PET-OMAD-S (machine-learned potential) gives ordered Hf0.5ZrTi0.5N [Amm2] an enthalpy of formation of -1.42 eV per atom.

DFT-PBEsol gives the (11-20) surface plane of CuAuLi4Sb2 [R3m] (d_slab = 11.3 Å) a surface energy γ of 0.56 J m-2.